First-principles data

At the DD-RSH-CAM level, the point defect F_P in zinc blende indium phosphide (remark: a lower state may be missing) shows a charge-state transition level (0/2+) referenced to the VBM of 0.69 eV and a charge-state transition level (0/2+) under the CBM of 0.76 eV.
At the transition-state theory on HSE06//r²SCAN+rVV10 with r²SCAN+rVV10's prefactor level, an isolated Mo adatom on single-layer MoS2 (remark: the same calculation in r2SCAN+rVV10 missed its lab check on barriers; functionals disagree on its spin) shows a rate constant k_hop(25 °C) per path, easiest direction of 2.4e+10 s⁻¹ and a rate constant k_hop(100 °C) per path, easiest direction of 6.5e+10 s⁻¹.
At the HSE06 hybrid DFT level, the point defect Mo_Al in alpha-alumina in R-3c (remark: less sure for a partly filled d or f shell; the host's gap may be too narrow) shows a charge-state transition level (-/0) referenced to the VBM of 6.67 eV and a charge-state transition level (-/0) under the CBM of 1.44 eV.
According to r²SCAN+rVV10, the etch reaction LaCl3(s) + Hacac(g) → LaCl2(acac)(g) + HCl(g) of bulk LaCl3 in P63/m has an overall reaction energy, normalised to the number of atoms removed of 2.88 eV.
According to r²SCAN+rVV10, a Cl atom (in Al2Cl5; bonded to Al, and to Cu of the surface; one of 2 alike) of reacted Al2Cl6 (split into Al2Cl5 (on Cu) and Cl (on Cu)) on clean Cu(111) surface (coverage 1.14 per nm²) (remark: other products may be lower) has a d_Cl-Al of 2.18 Å, a bond length between adsorbate Cl and surface Cu of 2.69 Å and a vertical position with respect to the top non-H surface atom prior to adsorption of 2.7 Å.
At the DFT (PBEsol) level, the B step (close-packed, with a triangular microfacet) on the (111) surface of Pb in Fm-3m (unreconstructed, one layer high, from the vicinal (332) surface with terraces 16.1 Å wide) shows a drop in ledge energy per repeat length on geometry optimization of 69 meV, a number of extra broken bonds per step period relative to the terraces (4.18 Å cutoff) of 2, a translational period parallel to the ledge of 3.49 Å and a step height of 2.85 Å.
At the DD-PBE0 on HSE06 geometries level, interstitial H in zinc-blende GaAs in F-43m (charge 0, spin 1/2, about C3v symmetry, nucleus: As with 1 H at 1.71 Å and 3 Ga at 2.42 Å, with the most spin) (remark: this charge is never the stable one; the isotropic part lacks core polarization) shows an A_iso(⁷⁵As) of 173 MHz and a ⁷⁵As anisotropic hyperfine constant b (A∥ = a + 2b) of 117 MHz.
At the B2GP-PLYP-D3(BJ)//ωB97X-D3(BJ) level, RhO⁻ formation by electron attachment to gas-phase RhOCl with loss of a neutral chlorine atom (remark: not checked against measurements) shows a 0 K thermochemical threshold energy of 1.81 eV.
According to HSE06 on r²SCAN geometries, a Ga atom (neighbours O at 1.82, 1.83, 1.87 and 1.88 Å; nearest metal Ga at 2.90 Å; 4.58 Å from the defect) at an O vacancy holding one H (charge 0; as H on metal; the missing O was bonded to 4 Ga; nearest metals Ga at 1.6 Å, Ga at 2.0 Å, Ga at 2.2 Å, Ga at 2.2 Å and Ga at 3.3 Å) in amorphous Ga2O3 (remark: a learned potential made the glass; it may ionize in a larger cell; this form is never the stable one in HSE06) has an atomic s spin population ρ_s in the PAW sphere of 0.005 electrons, a l = 1 projected spin population in the atom's PAW augmentation sphere of 0.005 electrons and a d contribution to the atomic spin moment inside the PAW sphere of 0.001 electrons.
According to ωB97M-V//ωB97X-D3(BJ), the gas-phase dissociation SiEtF2 → SiF2 + C2H5 (remark: not checked against measurements) has a bond dissociation energy at 0 K of 1.46 eV.
According to transition-state theory on HSE06-D3(BJ)//r²SCAN+rVV10, the reaction [C4H9S]* + MoO2Cl2 → Cl* + [C4H9S]MoO2Cl at a full inhibitor layer of butanethiol (bound by BuSH + OH* → C4H9S* + H2O; 5.2 per nm²) on amorphous InGaZnO4 with 6.9 OH per nm² (1.16 nm² cell, gas at 10 Pa) (remark: not checked against measurements; from a constrained structure, not a true saddle; one patch of a glass that a learned potential made; the slab has a lower form; the top may be a constrained point on the way into the layer; with estimated vibrations) has an Arrhenius activation energy of the surface reaction starting from the adsorbed state at 400 °C of 0.34 eV, a decadic logarithm of the rate coefficient in s⁻¹ for reaction out of the adsorbed state at 400 °C of 9.7, a log10 of the back-reaction rate constant in s⁻¹ at 400 °C of 7.9 and a log10 of the probability of reaction per gas-surface collision at 400 °C of -4.1.
At the r²SCAN+rVV10 level, wurtzite ZnO with 33.3% Be on the cation sublattice (stress-free, one quasi-random Zn32Be16O48 cell, single domain) (remark: not checked against measurements) shows a stiffness coefficient C11 of 250 GPa, a stiffness coefficient C12 of 129 GPa, a stiffness coefficient C13 of 117 GPa, a stiffness coefficient C33 of 260 GPa and a stiffness coefficient C44 of 56 GPa.
According to HSE06 on r²SCAN geometries, an O atom (bonded to 4 In; 3.34 Å from the defect) at an O vacancy holding one H (charge -1; as H on metal; the missing O was bonded to 3 In and 1 Zn; nearest metals Zn at 1.7 Å, In at 2.1 Å, In at 2.4 Å, In at 2.5 Å and In at 3.5 Å) in amorphous multicomponent oxide with In, Ga and Zn cations in a mole ratio of 3:1:2 (remark: such values missed their lab check; a learned potential made the glass; it may ionize in a larger cell; metals trap two of the electrons, and in HSE06 such forms are almost never as stable as charge +1) has a ¹⁷O NMR quadrupolar coupling parameter C_Q of -1.89 MHz.
According to CCSD(T)//ωB97X-D3(BJ), the electron-induced loss of a singly charged fluorine cation from gas-phase SnFCl2 leaving neutral SnCl2 and 2 free electrons (remark: not checked against measurements) has a 0 K thermochemical threshold energy of 20.19 eV.
According to r²SCAN ΔSCF on r²SCAN+rVV10 geometries, a C atom (in C4F6; bonded to 2 F and 2 C; one of 2 alike) of reacted octafluorocyclobutane (split into C4F6 (on Ti) and 2 × F (on Ti)) on clean (100) surface of TiN (coverage 0.86 per nm²) (remark: not checked against measurements; other products may be lower) has a core-level C 1s binding-energy shift (relative to C bonded to 2 F and 2 C in gaseous C4F8, after adding the adsorbate-free surface's work function) of -3.20 eV, an initial-state part of the C 1s shift (relative to C bonded to 2 F and 2 C in gaseous C4F8, after adding the adsorbate-free surface's work function) of -0.66 eV and a final-state (screening) part of the C 1s shift (relative to C bonded to 2 F and 2 C in gaseous C4F8, after adding the adsorbate-free surface's work function) of -2.54 eV.
At the harmonic transition-state theory on r²SCAN+rVV10//rev-vdW-DF2 level, the reaction Ru(acac)* + O* → Ru* + CH3C(O)2CHC(CH3)O* on Ru(0001) (acac: acetylacetonate) (remark: the same calculation in rev-vdW-DF2 missed its lab check on barriers; the saddle is only one stage's, and another may be higher; DFT didn't follow the whole path) shows a base-10 logarithm of the per-site forward rate constant in s⁻¹ at 200 °C and unit coverages of -7.0, a base-10 logarithm of the per-site forward rate constant in s⁻¹ at 300 °C and unit coverages of -3.8, a base-10 logarithm of the per-site forward rate constant in s⁻¹ at 400 °C and unit coverages of -1.6 and a log10 k_b (s⁻¹ per site, unit coverages) at 300 °C of 6.2.
At the ωB97X-D3(BJ) level, gaseous IrCp(CO)2 (name: dicarbonyl(cyclopentadienyl)iridium) shows a net atomic charge of iridium in the Hirshfeld scheme of 0.04 e, a Hirshfeld fragment charge of Cp of 0.05 e and a charge per CO ligand (Hirshfeld) of -0.05 e.
At the rev-vdW-DF2 level, the SiHCl adsorbate on Rh(211) (remark: some starts fell apart, so it may be short-lived) shows a Bader net charge Q_ads of 0.45 e, a ΔΦ (after minus before adsorption) at one adsorbate per 1.07 nm² of 0.15 eV and a highest harmonic vibrational frequency of the adsorbate of 1520 cm-1.
At the r²SCAN+rVV10 level, a free-standing (111) slab of polar orthorhombic (Pca21) ZrO2 with 5 cation layers (polar axis c, with 2 × (O replaced by 2 F) on each face per 46 Å² cell) (remark: not checked against measurements; it may have no barrier to the lower form; only metastable) shows a bulk-referenced out-of-plane strain between cation planes 1 and 2 (labeled from the face with positive bound polarization charge) of 2.2 %, a bulk-referenced out-of-plane strain between cation planes 2 and 3 (labeled from the face with positive bound polarization charge) of 1.2 %, a bulk-referenced out-of-plane strain between cation planes 3 and 4 (labeled from the face with positive bound polarization charge) of 1.0 % and a bulk-referenced out-of-plane strain between cation planes 4 and 5 (labeled from the face with positive bound polarization charge) of 1.3 %.
At the transition-state theory on PBEsol level, a single Ir adatom at a close-packed step of Ta(110) (remark: the same calculation in r2SCAN+rVV10 missed its lab check on barriers) shows a jump rate per path parallel to the step at its foot, 25 °C of 1.9 s⁻¹, a jump rate per path parallel to the step at its foot, 100 °C of 480 s⁻¹, a jump rate per path parallel to the step at its foot, 250 °C of 250000 s⁻¹ and a jump rate per path parallel to the step at its foot, 400 °C of 8.2e+06 s⁻¹.
According to B2GP-PLYP-D3(BJ)//ωB97X-D3(BJ), the gas-phase ion-pair formation e⁻ + MoCp2F → MoCp2⁺ + F⁻ + e⁻ (remark: not checked against measurements) has a 0 K thermochemical threshold energy of 7.07 eV.
According to ωB97M-V//r²SCAN+rVV10, a neutral Al atom on Ga's site in bare GaN(000-1)-2×2 surface with Ga adatoms (1.05 nm² cell) (remark: r2SCAN+rVV10 missed its lab check) has a segregation energy from the sixth atomic layer to an adatom's place (negative if favourable) of 0.16 eV.
At the rev-vdW-DF2 level, the reaction NH* → H* + N* on Ni(111) (remark: this method missed its lab check) shows an activation energy from the adsorbed reactant of 1.37 eV.
At the r²SCAN+rVV10 level, a free-standing (101) slab of polar orthorhombic (Pca21) HfO2 with 8 cation layers (polar axis c, with 1 H2O taken up on each face and 1 × (H⁺ taken off on the positive face and H⁺ added on the negative face) per 36 Å² cell) (remark: not checked against measurements) shows an average bond length of 3-fold coordinated O at the negative polar surface of 2.12 Å, an average partial charge (Bader) of O with cation coordination number 3 at the negative polar surface of -1.32 e, an average cation–OH bond length for 1-fold coordinated OH on the negative polar surface of 2.01 Å, an average QTAIM charge of OH with 1 cation neighbor at the surface with negative polarization charge of -0.67 e, an average M–(μ_2-OH) bond length at the P− surface of 2.17 Å and an average QTAIM charge of OH with 2 cation neighbors at the surface with negative polarization charge of -0.69 e.
According to DFT (PBEsol), zinc blende AlN doped with 50% Cr on the cation sites (stress-free, one quasi-random Al24Cr24N48 cell) (remark: not checked against measurements; an electronic state is unsure; a structure has almost no gap, so the k-mesh may be too coarse; sensitive to the k-mesh or electronic state) has an energy referenced to the wurtzite polymorph of -81.1 meV per formula unit.
At the r2SCAN meta-GGA level, a nearest-neighbor V_N–Mg_Si pair in beta-silicon nitride (charge +1, on the N site with 3 Si at 1.73 Å) (remark: such values missed their lab check; the frozen core may make Si's shifts 10 to 20% too large) shows a Si 2p BE(defective) − BE(pristine), initial state only, 2-atom mean for the lower-valued of 2 kinds of site at 3.0 Å from the defect centre of -0.20 eV and an initial-state ΔE_B(Si 2p) w.r.t. perfect crystal (avg. of 2 atoms at r = 3.0 Å from defect center, higher-valued of 2 site types at this r) of 1.52 eV.
At the scalar-relativistic LDA level, an isolated pair of neutral Rb and Ru atoms (lowest electronic state found, relative to the separate atoms) (remark: not checked against measurements) shows a pair potential V(r) at r = 1.3 Å of 45.73 eV, a pair potential V(r) at r = 1.4 Å of 28.55 eV, a pair potential V(r) at r = 1.5 Å of 17.24 eV, a pair potential V(r) at r = 1.6 Å of 9.810 eV, a pair potential V(r) at r = 1.8 Å of 2.166 eV and a pair potential V(r) at r = 2 Å of -0.519 eV.
According to r2SCAN meta-GGA, wurtzite ZnO co-doped with Li (16.7% of cation sites) and Y (16.7% of cation sites) (stress-free, one quasi-random Zn32Li8Y8O48 cell) (remark: not checked against measurements) has a kt² of 12.9 %.
According to r2SCAN meta-GGA, the asymmetric (-5 -3 4)/(0 -1 3) interface between θ-CuAl2 grains misoriented by 43° has a largest-hole radius (distance to nearest atomic nucleus) of 2.16 Å.
According to r2SCAN meta-GGA, an O atom (bonded to 1 Ga and 3 Zn; 3.28 Å from the defect) at an O vacancy (charge 0; the missing O was bonded to 4 Zn; nearest metals Zn at 1.4 Å, Zn at 1.9 Å, Zn at 1.9 Å, Ga at 3.3 Å and Zn at 3.5 Å) in amorphous ternary oxide containing gallium and zinc in a mole ratio of 1 to 5 (remark: such values missed their lab check; a learned potential made the glass) has a ¹⁷O NMR quadrupolar coupling parameter C_Q of 2.31 MHz and an asymmetry parameter η of the electric field gradient tensor of 0.29.
According to DFT (PBEsol), Ca-doped rutile TiO2 with 1 Ca replacing Ti and 1 O vacancy per 8 formula units (lowest arrangement found, stress-free, space group Cm, the ideal rutile cell's axes a ≤ b) (remark: the same calculation in r2SCAN+rVV10 missed its lab check; undoped rutile TiO2 comes out much too soft) has a soft phonon frequency for polarization along a of 250 cm-1, a soft phonon frequency for polarization along b of 250 cm-1, a polar soft-mode frequency ω_SM along c of 281 cm-1, a fraction of the a-axis ionic permittivity due to the soft mode of 0.20, a soft-mode share of the b-axis lattice permittivity of 0.20 and a soft-mode fraction of the ionic dielectric tensor component ε_ion,cc of 0.16.
At the LDA on r²SCAN+rVV10 geometries level, yttrium replacing hafnium paired with a vacancy of oxygen at the 180-degree domain wall on (010) in polar orthorhombic (Pca21) Hf0.5Zr0.5O2 (with the tetragonal pattern reversed and the polar layers in register, which is locally Pbca, cations ordered in planes that alternate along c, charge +1, defect at (0, 0, 0) and (0.25, -0.25, 0.25) of the non-polar parent's cell, 3-fold O site, one defect per 53 Å² of wall, wall moving with oxygen crossing the cation plane) (remark: not checked against measurements) shows an E_b of the pristine domain wall (same wall area) of 0.766 eV.